{"formula": "hcp Ru(0001) / 12.3 Si atoms nm⁻² / hcp Ru(0001)", "case": "layers listed bottom to top, close-packed directions aligned", "xc": "r2SCAN meta-GGA", "remark": "an idealized interface; a lower structure may exist", "average Bader charge per Si atom in the interlayer [e]": 0.60, "minimum Si-Ru distance [angstrom]": 2.45}
{"formula": "Rh/Si/Rh sandwich with fcc (111) leads and an Si coverage of 3.6 atoms/nm²", "case": "bottom layer named first, in-plane close-packed rows parallel, upper lead aligned with lower lead", "xc": "r2SCAN meta-GGA", "remark": "an idealized interface; a lower structure may exist", "average Bader charge per Si atom in the interlayer [e]": 0.75, "minimum Si-Rh distance [angstrom]": 2.55}
{"formula": "Mo/Mo via interface, bcc (110) on both sides, with 7.1 Si atoms/nm² at the interface", "case": "layers listed bottom to top, close-packed directions aligned", "xc": "r2SCAN meta-GGA", "remark": "an idealized interface; a lower structure may exist", "average Bader charge per Si atom in the interlayer [e]": -0.53, "minimum Si-Mo distance [angstrom]": 2.64}